Task: estimate the PBE+D3(BJ) result for a neutral vacancy on the Ga sublattice (next to 1 Ga and 3 S) in ordered GaSe0.5S0.5 [P-6m2] (32-atom supercell) (remark: doubtful).
Answer: net spin moment of the cell 0.165 μB and largest spin moment on one atom 0.015 μB

Task: estimate the LDA result for a B substitutional on Si in silicon(IV) oxide [Fddd] (1 out of 12).
Answer: net spin moment of the cell 1 μB and largest spin moment on one atom 0.204 μB

Task: estimate the PBEsol result for a neutral vacancy on the Al sublattice in ordered CuGa0.5Al0.5O2 [C2/m] (32-atom supercell at +2.4% (10-10) epitaxial strain).
Answer: net spin moment of the cell 3 μB and largest spin moment on one atom 0.270 μB

Task: estimate the PBE result for a neutral vacancy on the Co sublattice (next to 8 Co and 4 Mo) in Co6MoTa [P4/mmm] (32-atom supercell) (remark: doubtful).
Answer: net spin moment of the cell 5.076 μB

Q: What does r2SCAN give for an Au substitutional on Hg in BeCdHgSe3 [P3m1] (1 out of 4) (remark: doubtful: the moment doesn't fit the electron count, so bands are partly filled on this k-mesh)?
A: The net spin moment of the cell is 0.777 μB and the largest spin moment on one atom is 0.140 μB.

Q: What does r2SCAN give for a neutral F vacancy (site 1 of 4) in Mg3NiF8 [P2/m] (24-atom cell)?
A: The net spin moment of the cell is 3.094 μB and the largest spin moment on one atom is 1.489 μB.

Q: What does mBJ give for a neutral vacancy on the Cu sublattice (site 4 of 4) in Cu7InO4 [P2/m] (24-atom supercell) (remark: doubtful)?
A: The net spin moment of the cell is 0.102 μB and the largest spin moment on one atom is 0.014 μB.

Task: estimate the PBE result for Al substituting for Ge in GeSi2O6 [C2] (1 in 4).
Answer: net spin moment of the cell 1 μB and largest spin moment on one atom 0.154 μB

Task: estimate the PBEsol result for a Pb substitutional on Li in rock-salt lithium chloride (1 out of 16).
Answer: net spin moment of the cell 1 μB and largest spin moment on one atom 0.227 μB

Task: estimate the PBEsol result for the neutral C self-interstitial in C6Si5Sn [P3m1] (36-atom supercell) (remark: doubtful: the moment doesn't fit the electron count, so bands are partly filled on this k-mesh).
Answer: net spin moment of the cell 1.842 μB and largest spin moment on one atom 0.336 μB

Q: What does r2SCAN give for a neutral Ga vacancy in α-Ga2O3 [R-3c] (40-atom cell)?
A: The net spin moment of the cell is 3 μB and the largest spin moment on one atom is 0.487 μB.

Q: What does PBEsol give for a N substitutional on O in monoclinic caustic soda (1 out of 8)?
A: The net spin moment of the cell is 1 μB.

Task: estimate the PBE+D3 result for an Ag substitutional on Zn in Mg2O3Zn [P-3m1] (1 out of 4).
Answer: net spin moment of the cell 1 μB and largest spin moment on one atom 0.424 μB

Q: What does LDA give for a neutral Ga vacancy (site 2 of 3) in In2Ga3AlSb6 [P3m1] (36-atom cell) (remark: doubtful)?
A: The net spin moment of the cell is 0.468 μB and the largest spin moment on one atom is 0.084 μB.

Q: What does PBE give for a Zn substitutional on Mn in MnOsTi2 [Fm-3m] (1 out of 8) (remark: doubtful)?
A: The net spin moment of the cell is 1.94 μB.

Task: estimate the r2SCAN result for an Ag substitutional on Fe in C11b Al2Fe (doped with 20% silver).
Answer: net spin moment of the cell 3 μB and largest spin moment on one atom 1.041 μB

Task: estimate the r2SCAN result for a C substitutional on N (3-fold site) in Al2InN3 [Cmc21] (doped with 16.7% carbon).
Answer: net spin moment of the cell 1 μB and largest spin moment on one atom 0.307 μB

Q: What does PBEsol give for a Pb substitutional on Ga (site 3 of 4) in AsGa6P5 [R3] (1 out of 12) (remark: doubtful)?
A: The net spin moment of the cell is 0.000 μB and the largest spin moment on one atom is 0.000 μB.

Task: estimate the PBE result for a Mn substitutional on Na in ordered Na0.5Li0.5Ta0.5Nb0.5O3 [R3] (1 out of 4) (remark: doubtful: the moment doesn't fit the electron count, so bands are partly filled on this k-mesh).
Answer: net spin moment of the cell 5.249 μB and largest spin moment on one atom 4.055 μB

Task: estimate the PBEsol result for a neutral vacancy on the B sublattice in a sheet of boron nitride (supercell of 32 atoms at an in-plane biaxial strain of +1.6%).
Answer: net spin moment of the cell 3 μB and largest spin moment on one atom 0.405 μB

Q: What does LDA give for a neutral Mo antisite on the Te site (site 3 of 3) in MoSeTe3V [P3m1] (24-atom supercell) (remark: doubtful)?
A: The net spin moment of the cell is 3.149 μB.

Q: What does PBE+D3(BJ) give for a Ge substitutional on Al (4-fold site) in theta-aluminum(III) oxide (doped with 8.33% germanium)?
A: The net spin moment of the cell is 0.969 μB and the largest spin moment on one atom is 0.333 μB.

Q: What does HSEsol give for an Al substitutional on Ge (site 2 of 4) in Ge2N4Si [Pm] (1 out of 8) (remark: doubtful)?
A: The net spin moment of the cell is 0.002 μB and the largest spin moment on one atom is 0.220 μB.

Task: estimate the PBEsol result for a S substitutional on Cl in scandium trichloride [R-3] (1-in-24 doping, with +1.5% equibiaxial strain parallel to (0001)).
Answer: net spin moment of the cell 1 μB and largest spin moment on one atom 0.799 μB